According to RPBE, Zn diffusion along the Σ5 (210)[001] symmetric tilt grain boundary in fcc Al (remark: the same calculation in r2SCAN missed its lab check) has a ΔE_sub of Zn relative to the most stable Zn state there of 0.00 eV, a ΔE(Zn_Al–V_Al) vs. the lowest-energy Zn configuration there of 0.37 eV and a relative energy of the Zn interstitial or interstitialcy, referenced to the most stable Zn state there of 0.07 eV.

At the r2SCAN meta-GGA level, zinc grain boundary diffusion in fcc copper at the Σ9 (221)[1-10] symmetric tilt GB (remark: this method missed its lab check) shows a ΔE_sub of Zn relative to the most stable Zn state there of 0.00 eV, a ΔE(Zn_Cu–V_Cu) vs. the lowest-energy Zn configuration there of 0.51 eV and a relative energy of the Zn interstitial or interstitialcy, referenced to the most stable Zn state there of 0.95 eV.